[r2SCAN+rVV10] K3Hg8In3 [Immm]: calculated VBM–CBM gap = 0.0 eV
[the study of a defect (r2SCAN+rVV10, against HSE06's band edges)] MgHgZn₂Se₄ [I4̄2m], Ag interstitial defect: defect formation energy E_f (E_F at midgap, most favorable chemical potentials) = 1.05 eV, energy to form the interstitial from its elemental reservoir at a mid-gap Fermi level = 1.05 eV
[the study of doping limits (r2SCAN+rVV10, against HSE06's band edges)] lautite (CuAsS): n-type pinning energy below the CBM = -0.13 eV, p-type Fermi level limit above E_v = -1.39 eV
[r2SCAN+U] CrZr2O6 [P-1]: magnetization M = 0.2 Bohr magnetons per atom
[r2SCAN] NaAg15Al16Se8S24 [P1], (110) surface: surface energy σ = 0.6 J m⁻²
[r2SCAN+rVV10] Zr₃InN [Cmcm]: magnetization M = 0.0 Bohr magnetons per atom
[r2SCAN] PtHf₁₂Sn₃O₃₂ [C2]: bulk modulus B_0 = 194 GPa
[r2SCAN] Ca₃Cu₄ [Immm]: calculated VBM–CBM gap = 0.0 eV
[r2SCAN] Pt2Cu7 [Cmcm]: heat of formation = -0.1 eV/atom
[r2SCAN] Mg₇Cd [P6̄m2]: shear modulus = 24 GPa, E-modulus = 61 GPa
[r2SCAN] delafossite copper scandium oxide [R3̄m], (011̄2) surface: H₂O adsorption energy at a metal or metalloid cation site = -0.82 eV, NH₃ adsorption energy at a metal or metalloid cation site = -0.91 eV, H₂O adsorption energy minus NH₃ adsorption energy on a metal/metalloid cation = 0.09 eV
[r2SCAN] GdRu₄Sn₄Sb₂ [I4̄2m], (001) surface: electron work function = 4.8 eV
[r2SCAN] NbMo [Cmmm], (111) surface: surface energy σ = 2.7 J m⁻²
[r2SCAN] dipotassium telluride [Fm3̄m]: mass density = 2.50 g/cc, E_compound − E_competing phases = -180 meV per atom, cohesive energy E_c = 2.55 eV/atom [expt.: density = 2.52 g/cm³ (fluorite, pycnometric), cohesive energy = 2.52 eV per atom (heats of formation)]
[r2SCAN+rVV10] Sn₅O₆ [P2₁/c], (210) surface: surface energy σ = 0.6 J m⁻²
[r2SCAN] dithorium triselenide [Pnma] (remark: the magnetic order is undecided): largest local moment = 0.05 μ_B, saturation magnetisation μ_0M_s = 0.02 T, absolute value of the spin polarization at E_F = 28 %
[r2SCAN+rVV10] Na₂InAlTe₄ [I4̄], (100) surface: surface energy σ = 0.4 J m⁻²
[r2SCAN] cobalt metal [Fm3̄m], spin polarization neglected: mass density = 9.88 g/cc, cohesive energy E_c = 4.20 eV/atom, D(E_F) = 1.853 per eV per atom [expt.: Co (fcc, Fm-3m): density = 8.8 g/cm³ (298 K), cohesive energy = 440 kJ/mol (heat of atomization at 298 K)]
[r2SCAN+rVV10] TlAlTe2 [I4/mcm]: bulk modulus B_0 = 29 GPa
[band alignment in G0W0 (on r2SCAN's bands)] dipotassium magnesium dicarbonate [R3̄m], (0001) surface: E_vac − E_VBM at the G0W0 level = 5.95 eV, G0W0 electron affinity of the most stable surface = -2.33 eV
[r2SCAN+rVV10] I-copper(I) tetrathiomolybdate [I4̄2m]: mass density = 4.02 g/cc, E_compound − E_competing phases = 69 meV per atom, cohesive energy E_c = 4.32 eV/atom
[r2SCAN] NaGdPd6O8 [Pm-3] (remark: the magnetic order is undecided): largest local moment = 6.89 μ_B, saturation magnetisation μ_0M_s = 0.43 T, absolute value of the spin polarization at E_F = 1 %, energy by which FM order is favored over the best competing order = -1 meV per magnetic atom
[r2SCAN+rVV10] Lu4Hf3O12 [P-1]: shear modulus = 85 GPa, E-modulus = 221 GPa
[HSE06] Cs3MgF5 [P4/mmm]: calculated VBM–CBM gap = 7.8 eV